First-principles data

AuAgY [P4/nmm, no. 129] | r2SCAN meta-GGA | real part of the relative permittivity at 633 nm: 2.8 | imaginary permittivity ε″ at 633 nm: 17
YMg10Ag2 [Fmmm] | r2SCAN meta-GGA | real part of the relative permittivity at 633 nm: -13 | imaginary permittivity ε″ at 633 nm: 22
La4Te3 [I-43d] | r2SCAN+rVV10 | real part of the relative permittivity at 633 nm: -7.6 | imaginary permittivity ε″ at 633 nm: 6.1
BiScSr [I4/mmm, no. 139] | r2SCAN+rVV10 | real part of the relative permittivity at 633 nm: 11 | imaginary permittivity ε″ at 633 nm: 4.7
ZnPt4Nb5 [P4/mmm, no. 123] | r2SCAN meta-GGA | real part of the relative permittivity at 633 nm: -6.5 | imaginary permittivity ε″ at 633 nm: 30
La5RhIn2 [Pbam] | r2SCAN meta-GGA | real part of the relative permittivity at 633 nm: -2.2 | imaginary permittivity ε″ at 633 nm: 19
Al2CuNi5 [I4/mmm, no. 139] | r2SCAN meta-GGA | real part of the relative permittivity at 633 nm: -11 | imaginary permittivity ε″ at 633 nm: 24
Pd7As2Se2 [C2/m, no. 12] | r2SCAN meta-GGA | real part of the relative permittivity at 633 nm: -4.1 | imaginary permittivity ε″ at 633 nm: 17
Y8Ge3Se4S [R-3m, no. 166] | r2SCAN meta-GGA | real part of the relative permittivity at 633 nm: 5.5 | imaginary permittivity ε″ at 633 nm: 9.0
Pt2PdBa6 [P-31m, no. 162] | r2SCAN+rVV10 | real part of the relative permittivity at 633 nm: -1.8 | imaginary permittivity ε″ at 633 nm: 8.3
SrZnGe3 [I4mm] | r2SCAN meta-GGA | real part of the relative permittivity at 633 nm: 5.4 | imaginary permittivity ε″ at 633 nm: 14
Hf2MoB2 [Immm] | r2SCAN meta-GGA | real part of the relative permittivity at 633 nm: -1.0 | imaginary permittivity ε″ at 633 nm: 20
AlAuFe2 [P4mm, no. 99] | r2SCAN meta-GGA | real part of the relative permittivity at 633 nm: -2.4 | imaginary permittivity ε″ at 633 nm: 18
La5RuZn2 [Pbam] | r2SCAN meta-GGA | real part of the relative permittivity at 633 nm: -4.8 | imaginary permittivity ε″ at 633 nm: 21
Ni9Ti2Ge [P4/mmm, no. 123] | r2SCAN meta-GGA | real part of the relative permittivity at 633 nm: -8.3 | imaginary permittivity ε″ at 633 nm: 34
AuK3I [P2_1/m, no. 11] | r2SCAN+rVV10 | real part of the relative permittivity at 633 nm: 2.8 | imaginary permittivity ε″ at 633 nm: 3.7
Rh3NiGe4 [Pm, no. 6] | r2SCAN meta-GGA | real part of the relative permittivity at 633 nm: 9.0 | imaginary permittivity ε″ at 633 nm: 21
CaSi2 [P4332] | r2SCAN meta-GGA | real part of the relative permittivity at 633 nm: 17 | imaginary permittivity ε″ at 633 nm: 23
SnAl5La5 [P-6m2, no. 187] | r2SCAN meta-GGA | real part of the relative permittivity at 633 nm: 0.78 | imaginary permittivity ε″ at 633 nm: 25
InIrRhHf [F-43m, no. 216] | r2SCAN meta-GGA | real part of the relative permittivity at 633 nm: 2.5 | imaginary permittivity ε″ at 633 nm: 18
Al2ZnAg4La [R-3m, no. 166] | r2SCAN meta-GGA | real part of the relative permittivity at 633 nm: -6.7 | imaginary permittivity ε″ at 633 nm: 13
Pb6Ba2Li [Fm-3m, no. 225] | r2SCAN meta-GGA | real part of the relative permittivity at 633 nm: -8.3 | imaginary permittivity ε″ at 633 nm: 30
GdSb [Fm-3m, no. 225] | r2SCAN+rVV10 | real part of the relative permittivity at 633 nm: 8.0 | imaginary permittivity ε″ at 633 nm: 13
Pt3Sb [Cmmm, no. 65] | r2SCAN meta-GGA | real part of the relative permittivity at 633 nm: 11 | imaginary permittivity ε″ at 633 nm: 32